r2SCAN meta-GGA predicts that amorphous InGaZnO₄ containing an O_i defect (charge 0, as a peroxide ion, with O bonded to Ga at 1.98 Å, Zn at 2.23 Å, In at 2.25 Å, and O bonded to Ga at 1.97 Å, Zn at 2.43 Å) (remark: a learned potential made the glass) has a O-O bond length of 1.478 Å, a highest harmonic wavenumber of the defect's atoms, with the host held of 904 cm-1 and a mean Bader charge of that O of -0.72 e.